formula, space group, method, V/N [Å^3/atom]
Si3Ge, "P-4m2, No. 115", DFT-LDA, 20.3